DFT-PBEsol run on HgMgSe2 (No. 160), (11-20) facet, film thickness 6.4 Å finished: electron affinity = 4.19 eV
DFT-r2SCAN run on ScGeBiTe4 (R3m), sheet, 1 layer (remark: doubtful) finished: electron affinity = 4.95 eV
DFT-PBE run on theta-alumina, (110) facet, film thickness 11.4 Å finished: electron affinity = 3.19 eV [experimental value: Al2O3 (amorphous): electron affinity = 3 eV]
DFT-HSE06 run on diamond cubic silicon, (111) facet, d_slab = 12.6 Å, hydrogen termination finished: electron affinity = 3.50 eV
DFT-HSE06 run on GeSiO4 (P-421m), (001) surface, 16.7 Å film finished: electron affinity = 4.92 eV
DFT-PBEsol run on CCsNS (No. 62), (100) facet, film thickness 12.3 Å finished: electron affinity = 1.38 eV
r²SCAN+D3(BJ) run on BiSbSeTe2, sheet (remark: doubtful) finished: electron affinity = 4.52 eV
PBE+D3 run on antimony selenide (Sb2Se3) (No. 62), sheet, 1 monolayer finished: electron affinity = 4.44 eV [experimental value: Sb2Se3 (Pnma): electron affinity = 4.15 eV]
WC run on CIn2O (No. 160), (11-20) facet, film thickness 3.7 Å finished: electron affinity = 4.53 eV
DFT-r2SCAN run on wurtzite tin carbide, (11-20) facet, d_slab = 10.7 Å, hydrogen termination finished: electron affinity = 2.49 eV
DFT-PBEsol run on BInP2 (No. 160), (11-20) facet, film thickness 3.7 Å finished: electron affinity = 4.27 eV
DFT (LDA) run on zinc-blende cadmium sulfide (No. 216), (110) facet, film thickness 8.3 Å finished: electron affinity = 4.66 eV [experimental value: CdS (P63mc): electron affinity = 4.5 eV (n-type)]